Calculated properties

| compound | space group | functional | result |
|---|---|---|---|
| tetragonal La4Co2PdAuC2 | I4/mmm | r2SCAN | bulk modulus 101 GPa |
| monoclinic Nb4Ru5Co | C2/m | PET-OMat-S (machine-learned potential) | lowest zone-centre optic mode frequency (negative when imaginary) 70.22 cm⁻¹ |